Simulation summary

- B20 RuSi(001) slab, 4.7 Å film: DFT-LDA (remark: doubtful: it includes the strain energy of another functional's geometry) surface energy 2.4 J/m²
- trigonal CaGaGeH(11-20) slab (P3m1), 8.3 Å film: DFT (PBE) surface energy 0.7 J/m²
- monoclinic ordered Hf$_{0.5}$Zr$_{0.5}$Si(001) slab (P2$_{1}$/c), 12.2 Å film: PET-OMat-S (machine-learned potential) surface energy 2.0 J/m²
- monoclinic HfTiGe$_{2}$Si$_{2}$(100) slab (C2), 8.7 Å film: MACE-MPA-0 (machine-learned potential) surface energy 1.4 J/m²
- orthorhombic TiSi(010) slab (Cmmm), 6.2 Å film: DFT (PBEsol) surface energy 1.3 J/m²
- Na2ThF6 (P-62m), (10-10) surface, 5.2 Å film: r2SCAN+D4 (remark: doubtful: it includes the strain energy of another functional's geometry) surface energy 0.4 J/m²
- trigonal TiSi$_{3}$C$_{4}$(11-20) slab (P3m1), 4.7 Å film: AM05 (remark: doubtful: it includes the strain energy of another functional's geometry) surface energy 2.6 J/m²
- hexagonal KSnAs(10-10) slab (P6$_{3}$mc), 14.2 Å film: DFT (PBEsol) surface energy 0.6 J/m²
- orthorhombic ordered In$_{0.8}$Ga$_{0.2}$Sb(100) slab (Imm2), 6.8 Å film: MACE-MPA-0 (machine-learned potential) surface energy 0.4 J/m²
- trigonal Zr$_{2}$NbN$_{3}$(10-10) slab (P-3m1), 8.3 Å film: optB88-vdW (remark: doubtful: it includes the strain energy of another functional's geometry) surface energy 2.8 J/m²
- orthorhombic FeTeS(100) slab (Pmn2$_{1}$), 9.0 Å film: optB86b-vdW (remark: doubtful: it includes the strain energy of another functional's geometry) surface energy 1.3 J/m²
- orthorhombic FeCoPd$_{2}$(110) slab (Pmmm), 6.6 Å film: MACE-MPA-0 (machine-learned potential) surface energy 1.6 J/m²
- Na4IrO4 (I4/m), (001) surface, 7.0 Å film: DFT (PBE) (remark: doubtful: it includes the strain energy of another functional's geometry) surface energy 0.5 J/m²
- orthorhombic TiW$_{3}$(010) slab (Cmmm), 9.0 Å film: DFT (PBE) (remark: doubtful: it includes the strain energy of another functional's geometry) surface energy 2.9 J/m²
- Cu2Al3 (P-3m1), (0001) surface, 10.1 Å film: revPBE (remark: doubtful: it includes the strain energy of another functional's geometry) surface energy 1.1 J/m²
- α-MgH$_{2}$(100) slab (P4$_{2}$/mnm), 9.0 Å film: DFT (PBE) surface energy 0.5 J/m²
- fluorite-type NiSi$_{2}$(111) slab, 15.5 Å film: SevenNet-l3i5 (machine-learned potential) surface energy 1.0 J/m²
- wolframite-type ScTaO4 (P2/c), (001) surface, 7.7 Å film: DFT (PBE) surface energy 1.3 J/m²
- CeCu2Ge2 (I4/mmm), (100) surface, 8.2 Å film: MACE-MPA-0 (machine-learned potential) surface energy 1.3 J/m²
- alpha-MoSi$_{2}$(110) slab, 9.0 Å film: DFT (PBEsol) surface energy 2.4 J/m²
- orthorhombic ordered Sc$_{0.5}$Ga$_{0.5}$N(010) slab (Pmc2$_{1}$), 11.8 Å film: PET-MAD-S 1.6 (machine-learned potential) surface energy 1.8 J/m²
- TaP2 (C2/m), (100) surface, 15.4 Å film: PET-OMat-S+D3(BJ) (machine-learned potential) surface energy 2.7 J/m²
- alpha-Fe(111) slab, 5.6 Å film: PET-OMat-S (machine-learned potential) surface energy 2.8 J/m² [experiment: Fe (δ, Im-3m): mean surface energy 2.08 J/m² (polycrystal)]
- auricupride (Cu$_{3}$Au), (111) slab, 8.8 Å film: EAM (force field) surface energy 1.3 J/m²
- RuCoSi2 (P21), (001) surface, 9.1 Å film: DFT (PBEsol) surface energy 2.1 J/m²
- trigonal LaYO$_{3}$(11-20) slab (P3m1), 5.7 Å film: DFT (PBEsol) surface energy 1.3 J/m²
- trigonal ZrV$_{2}$CN$_{2}$(11-20) slab (P3m1), 6.1 Å film: PET-OMat-S (machine-learned potential) surface energy 2.0 J/m²
- cubic NiTi$_{2}$(111) slab (Fm-3m), 16.7 Å film: DFT (PBE) (remark: doubtful: it includes the strain energy of another functional's geometry) surface energy 1.5 J/m²
- WMo (P21/m), (001) surface, 10.4 Å film: DFT (PBE) surface energy 3.0 J/m²
- rhombohedral ScNbC$_{2}$(11-20) slab (R-3m), 9.5 Å film: DFT (PBEsol) surface energy 3.2 J/m²
- rhombohedral Al$_{2}$CS(11-20) slab (R3m), 3.4 Å film: DFT-LDA (remark: doubtful: it includes the strain energy of another functional's geometry) surface energy 0.9 J/m²
- TiTaGe2Si2 (F222), (110) surface, 8.5 Å film: DFT (r2SCAN) (remark: doubtful: it includes the strain energy of another functional's geometry) surface energy 2.2 J/m²